First-principles data

AlWRu (space group P3m1) was studied in GGA-PBE, where its lattice parameter a equals 2.826 angstrom, its c-axis length equals 6.525 angstrom, its density equals 11.48 g/cm3, its average distance from each atom to its closest neighbor equals 2.665 angstrom and its minimum interatomic distance equals 2.662 angstrom. trigonal Al2NP (space group P3m1, No. 156) was studied in GGA-PBE, where its lattice parameter a equals 3.489 angstrom, its c-axis length equals 5.793 angstrom, its density equals 2.691 g/cm3, its average distance from each atom to its closest neighbor equals 2.038 angstrom and its minimum interatomic distance equals 1.909 angstrom. trigonal CdHgSeTe (space group P3m1, No. 156) was studied in PET-MAD-S 1.6 (machine-learned potential), where its isotropic shear modulus μ (Hill approximation) equals 13.36 GPa, its modulus of elasticity (Hill average) equals 36.22 GPa, its elastic stiffness coefficient c11 equals 60.17 GPa, its elastic stiffness coefficient c12 equals 35.52 GPa, its elastic stiffness coefficient c13 equals 28.19 GPa and its elastic stiffness coefficient c33 equals 72.54 GPa. A sheet of MoS2 was studied in HSE, where its IP equals 6.41 eV. Within r²SCAN, monoclinic NbVMoO8 (space group Cm, No. 8) is found to have a calculated largest energy gap near the Fermi level of 1.303 eV and a calculated E_LUMO − E_HOMO of 1.303 eV. monoclinic MgCdCl4 (space group C2/m, No. 12) was studied in DFT-LDA, where its isotropic shear modulus μ (Hill approximation) equals 14.03 GPa and its modulus of elasticity (Hill average) equals 35.98 GPa. A 2D slab of monoclinic TaMoS4 (space group Pm, No. 6) (2 layers) was studied in PBE+D3(BJ), where its average distance from each atom to its closest neighbor equals 2.422 angstrom, its vertical height h between the lowest and highest atoms equals 9.053 angstrom and its mean layer spacing equals 5.913 angstrom. monoclinic HfTiGeSi3 (space group C2, No. 5) was studied in MACE-MPA-0 (machine-learned potential) (remark: without LO-TO splitting), where its ω_max(Γ) equals 317 cm⁻¹. A 2D slab of tetragonal SnCuO2 (space group P4mm, No. 99) (4 layers) was studied in PBE+D3, where its DOS near EF (about ±0.2 eV) equals 0.282 states/eV per atom. Within DFT-LDA, the (010) facet of brookite (TiO2) (13.9 Å film) is found to have an E_vac − E_CBM of 5.99 eV. In the lab, TiO2 (phase not stated) shows an electron affinity of 3.9 eV. Within GGA-PBEsol, rhombohedral HfTaC2(11-20) (space group R-3m, No. 166) (4.8 Å film) is found to have a surface energy of 3.92 J m-2. Within PET-MAD-S 1.6 (machine-learned potential), RbC8 (space group P6/mmm) is found to have an isotropic shear modulus μ (Hill approximation) of 48.43 GPa, a modulus of elasticity (Hill average) of 122.1 GPa, an elastic stiffness coefficient c11 of 451.9 GPa, an elastic stiffness coefficient c12 of 95.14 GPa, an elastic stiffness coefficient c13 of -4.18 GPa and an elastic stiffness coefficient c33 of 54.18 GPa. Within GGA-PBE, Mo on the Nb site (MoNb) in tetragonal NbGa3 (space group I4/mmm, No. 139) (20% Mo) is found to have a DOS near EF (about ±0.4 eV) of 0.269 states/eV per atom. orthorhombic Ga2AlN3 (space group Imm2, No. 44) was studied in GGA-PBEsol, where its cell volume per atom equals 11.1 Å³ per atom. rhombohedral CoPd(11-20) (space group R-3m, No. 166) (9.4 Å film) was studied in optB86b-vdW, where its net magnetization equals 1.09 μB per atom. Rh3Co4Ru5 (space group C2) was studied in GGA-PBEsol, where its density equals 11.75 g/cm3, its average distance from each atom to its closest neighbor equals 2.526 angstrom, its lattice parameter a equals 7.853 angstrom, its cell length b equals 4.526 angstrom, its c-axis length equals 8.350 angstrom and its cell angle beta (conventional cell) equals 90.45 deg.